Relaxed structures from a DFT study of the gas-phase ligand exchange Hf(CH3O)4 + SiH3N(CH3)2 → Hf(N(CH3)2)(CH3O)3 + SiH3OCH3

They can include metastable forms and fragments. Learned potentials proposed many of the starting structures.

A free molecule (5 C, 15 H, 1 Hf, 1 N and 3 O atoms, singlet), relaxed in ωB97X-D3(BJ):
25
pbc="F F F"
Hf 0.446 -0.011 0.055
C -2.399 -0.756 -0.489
H -2.896 -0.696 -1.477
H -3.191 -0.854 0.28
H -1.818 -1.697 -0.477
N -1.535 0.382 -0.242
C -2.24 1.644 -0.246
H -1.54 2.474 -0.057
H -2.736 1.836 -1.218
H -3.026 1.681 0.535
C 0.572 -1.832 2.831
H 1.185 -1.372 3.627
H 0.946 -2.858 2.663
H -0.468 -1.903 3.2
O 0.637 -1.082 1.659
C 2.137 2.82 0.383
H 2.906 2.855 -0.409
H 1.547 3.753 0.327
H 2.65 2.798 1.361
O 1.308 1.709 0.227
C 1.516 -1.801 -2.539
H 0.672 -2.021 -3.218
H 2.29 -1.268 -3.12
H 1.943 -2.763 -2.203
O 1.095 -1.037 -1.454

An intermediate (6 C, 21 H, 1 Hf, 1 N, 4 O and 1 Si atoms, singlet), relaxed in ωB97X-D3(BJ):
34
pbc="F F F"
Hf 0.632 0.145 0.095
C 2.528 -1.169 -2.162
H 2.169 -1.308 -3.199
H 3.099 -2.071 -1.88
H 3.223 -0.309 -2.155
O 1.455 -0.968 -1.291
C -1.175 2.781 -0.097
H -1.521 3.029 0.923
H -1.939 3.13 -0.814
H -0.235 3.322 -0.289
O -0.985 1.394 -0.233
C 2.754 2.71 0.206
H 2.202 3.658 0.064
H 3.53 2.651 -0.578
H 3.263 2.76 1.186
O 1.898 1.616 0.145
C 0.87 -1.173 3.131
H -0.022 -0.999 3.759
H 1.74 -0.72 3.639
H 1.039 -2.264 3.07
O 0.693 -0.626 1.863
C -1.532 -1.203 -1.824
H -2.534 -1.607 -2.058
H -1.421 -0.23 -2.322
H -0.766 -1.887 -2.218
N -1.355 -1.043 -0.367
C -1.405 -2.359 0.289
H -0.525 -2.951 -0.008
H -1.389 -2.233 1.38
H -2.32 -2.911 0.013
Si -2.604 0.118 0.261
H -3.32 1.01 -0.688
H -2.359 0.614 1.641
H -3.689 -0.909 0.514
